When B3 Li1 N6 Sr4 (space group Im3̄m) is calculated with G0W0@r²SCAN, the offset of the lowest direct bandgap above the fundamental bandgap in one-shot GW before excitonic corrections is 0.91 eV.

When CaHSBr (space group P63mc) is calculated with G0W0@r²SCAN, the offset of the lowest direct bandgap above the fundamental bandgap in one-shot GW before excitonic corrections is 0.00 eV.

When Ba1 Ca2 O9 Si3 (space group P1̄) is calculated with G0W0@r²SCAN, the offset of the lowest direct bandgap above the fundamental bandgap in one-shot GW before excitonic corrections is 0.00 eV.

When Cs2 Li2 O4 Sn1 (space group P1̄) is calculated with G0W0@r²SCAN, the offset of the lowest direct bandgap above the fundamental bandgap in one-shot GW before excitonic corrections is 0.02 eV.